[scalar-relativistic PBE0] an isolated pair of neutral Xe and Ba atoms, lowest electronic state found, relative to the separate atoms (remark: not checked against measurements): energy relative to the separated atoms at R = 2.4 Å = 4.311 eV, energy relative to the separated atoms at R = 2.6 Å = 2.319 eV, energy relative to the separated atoms at R = 2.8 Å = 1.267 eV, energy relative to the separated atoms at R = 3 Å = 0.720 eV, energy relative to the separated atoms at R = 3.25 Å = 0.387 eV, energy relative to the separated atoms at R = 3.5 Å = 0.228 eV
[LAK on r2SCAN geometries] amorphous In-Ga-Zn oxide (In:Ga:Zn = 1:2:1), O atom (bonded to 1 In, 1 Ga and 2 Zn; 2.79 Å from the defect) at an O vacancy (charge 0; the missing O was bonded to 3 Ga; nearest metals Ga at 1.6 Å, Ga at 1.8 Å, Ga at 2.4 Å, Zn at 2.7 Å and Ga at 3.5 Å) (remark: such values missed their lab check; a learned potential made the glass): nuclear quadrupole coupling constant C_Q of ¹⁷O = -3.47 MHz
[HISS] hafnium zirconate [#7], substitutional platinum impurity at the hafnium site, net magnetization 0 μB (q = -2), 1 μB (q = -3), metastable geometry for q = -3 (remark: one charge is never the lowest (negative U); such barriers missed their lab check, and real ones can be far lower): classical electron trapping barrier from configuration-coordinate potential energy curves, defect charge -2 before capture = 0.06 eV, E_b (Marcus), electron capture, q = -2 = 0.06 eV
[rev-vdW-DF2] CH3CCHCCH2* → CH3CCH* + CH2C* on Al/Rh-terminated RhAl(110) (remark: the barrier may be too low, as DFT didn't follow the whole path): breaking C–C bond length in the transition state = 2.22 Å, imaginary frequency of the transition state (magnitude, rigid slab) = 134 cm-1, net Bader charge on the adsorbate in the activated complex = -1.69 e, zero-point vibrational energy correction to the forward reaction barrier = -0.07 eV
[r2SCAN-D4//ωB97X-D3(BJ)] the gas-phase protolysis TaBr5 + HCOOH → Ta(HCOO)Br4 + HBr (remark: the same calculation in ωB97M-V missed its lab check on activation energies): singlet TS enthalpy relative to isolated reactants (T = 298 K) = -2.1 kJ/mol
[HSE06 on r2SCAN geometries] amorphous In-Ga-Zn-O (In:Ga:Zn = 3:1:2), hydroxyl's H at interstitial H (charge +1) (remark: such values missed their lab check, which had only other elements; a learned potential made the glass; some sites aren't minima in HSE06; some sites include a lasting rearrangement of the glass): size of the quadrupole coupling C_Q of ²H (mean over the 5 sites where its O is bonded to 3 In) = 0.249 MHz
[DFT (r2SCAN)] heavily fluorine-doped ZnO (P63mc, 6.25% of the oxygen replaced, 2.6×10²¹ dopant atoms/cm³), regularly spaced neutral dopants, constrained to the pristine r2SCAN cell (remark: not checked against measurements): SOC correction to E_F − E_C in a rigid-band model of the pristine host at equal electron density = 0.000 eV
[HISS + one-dimensional multiphonon theory with HSE06 coupling] monoclinic hafnium(IV) oxide, substitutional gold impurity at the hafnium site, net magnetization 0 μB (q = +1), 1 μB (q = 0), metastable geometry for q = 0 (remark: one charge is never the lowest (negative U); the host also self-traps holes; such values missed their lab check badly, and real capture can be far faster): direct NMP hole capture cross section, 300 K, charge state 0 = 4.4e-18 cm²
[hybrid DFT (HSE06)] CuScGe [#189], after r2SCAN structural relaxation: areal ballistic conductance for transport normal to the (0001) plane = 0.155 ×10¹⁵ S/m², areal ballistic conductance for transport normal to the (10-10) plane = 0.0868 ×10¹⁵ S/m², areal ballistic conductance for transport normal to the (11-20) plane = 0.0838 ×10¹⁵ S/m², areal ballistic conductance for transport normal to the (10-11) plane = 0.139 ×10¹⁵ S/m²
[transition-state theory on r2SCAN+rVV10] amorphous SiO2 with 4.1 OH per 100 Å² of surface, diethylzinc adsorbed on a full inhibitor layer of (dimethylamino)trimethylsilane (bound by SiMe3(NMe2) + H* → SiC3H9* + C2H7N; 2.8 per nm²), lateral cell area: 1.45 nm² (remark: not checked against measurements; one patch of a glass that a learned potential made; the slab has a lower form; with estimated vibrations): Arrhenius activation energy E_a,des for desorption of the intact molecule, T = 250 °C = 0.46 eV, lg(A/s⁻¹) for desorption of the undissociated molecule, T = 250 °C = 17.0, log10[k_des,mol (s⁻¹)] at 150 °C = 11.4, log10[k_des,mol (s⁻¹)] at 250 °C = 12.5
[DFT (r2SCAN)] bixbyite In2O3 [Ia-3], Sn migration by the vacancy mechanism, path: the lowest for long-range travel, on In's site, paired with a vacancy of In, charge -2 (remark: a rival form or path lies close; not checked against measurements): migration barrier at a hydrostatic volumetric strain of -1.5% = 2.782 eV, migration barrier at a hydrostatic volumetric strain of +1.5% = 2.740 eV, migration energy at -2% biaxial strain in the (001) plane for the most favorable orientation = 2.592 eV, migration energy at +2% biaxial strain in the (001) plane for the most favorable orientation = 2.535 eV, minimum hopping barrier among orientations at ε = -1% under uniaxial stress σ ∥ [110] = 2.727 eV, minimum hopping barrier among orientations at ε = +1% under uniaxial stress σ ∥ [110] = 2.753 eV
[hybrid DFT (HSE06)] gallium mononitride, substitutional gold impurity at the gallium site, most stable geometry for each charge state (remark: not checked against measurements): algebraically smallest eigenvalue of P_ij, the elastic dipole tensor, in the -1 charge state with E_F at the valence-band edge (positive if the crystal expands) = 9.0 eV, middle principal elastic dipole moment at charge -1, Fermi level at VBM (sign convention: positive expands the crystal) = 11.3 eV, elastic dipole tensor, max. principal value (q = -1, E_F at VBM, > 0 for expansion) = 11.3 eV